Computed values

Formula; Symmetry; System; Method; Remark; Surface energy [J/m²]
trigonal Mn₁₁V₃Nb₄(022̄1); P3̄m1, No. 164; -; r2SCAN; -; 2.14
VPd6Ga; P4/mmm; (113) surface; r2SCAN; -; 1.62
Nb2Mn3Al; P63/mmc; (11-21) surface; r2SCAN; -; 2.34
hexagonal CoFeP(101̄0); P6̄2m, No. 189; -; r2SCAN; -; 2.19
hexagonal V₄CP₂(112̄0); P6̄2m, No. 189; -; r2SCAN; -; 2.20
trigonal Sc₂MgNa₂Te₅(011̄3); P3m1, No. 156; -; r²SCAN+rVV10; -; 0.47
tetragonal HgCuPd₂(101); P4/mmm, No. 123; -; r2SCAN; -; 1.33
CuCdAlTe3; Cm; (100) surface; r²SCAN+rVV10; may be polar; 0.50